MgSb₄Te₇ (No. 164); r²SCAN+rVV10; F_vib(50 K) 17 meV/atom; F_vib(100 K) 9 meV/atom; F_vib(200 K) -22 meV/atom; F_vib(298 K) -65 meV/atom; F_vib(600 K) -240 meV/atom; F_vib(1000 K) -533 meV/atom
BaSrMgSb₂ (No. 36); r²SCAN+rVV10; F_vib(50 K) 21 meV/atom; F_vib(100 K) 14 meV/atom; F_vib(200 K) -13 meV/atom; F_vib(298 K) -52 meV/atom; F_vib(600 K) -216 meV/atom; F_vib(1000 K) -492 meV/atom
BaRuCl₆ (No. 15); r²SCAN+rVV10; F_vib(50 K) 31 meV/atom; F_vib(100 K) 26 meV/atom; F_vib(200 K) 5 meV/atom; F_vib(298 K) -26 meV/atom; F_vib(600 K) -166 meV/atom; F_vib(1000 K) -410 meV/atom
Rb3Mn2Br2Cl5 (I4/mmm); r²SCAN+U+rVV10; F_vib(50 K) 20 meV/atom; F_vib(100 K) 13 meV/atom; F_vib(200 K) -14 meV/atom; F_vib(298 K) -54 meV/atom; F_vib(600 K) -219 meV/atom; F_vib(1000 K) -498 meV/atom